Simulation summary

bare Ru(0001), Ru atom (in C14H18Ru; bonded to H and 6 C, and to 3 Ru of the surface) of reacted Ru(EtCp)2 (rearranged), coverage 0.99 per nm² | PBEsol ΔSCF on r2SCAN+rVV10 geometries (remark: not checked against measurements; other products may be lower; less sure for a transition metal in a compound) | core-level Ru 3d5/2 binding-energy shift (relative to Ru bonded to 10 C in gaseous Ru(EtCp)2, after adding the adsorbate-free surface's work function) -0.29 eV